DFT results

| formula | space group | method | formation energy per atom [eV per atom] |
|---|---|---|---|
| orthorhombic GaAlS3 | Pnma | DFT (PBEsol) | -0.93 |